Q: What does PBEsol give for Fe4Ni (space group No. 69) (+2% biaxial strain parallel to (001)) (remark: doubtful)?
A: The spin polarization P close to the Fermi level is 4.74 % and the strain energy per atom is 8.382 meV atom⁻¹.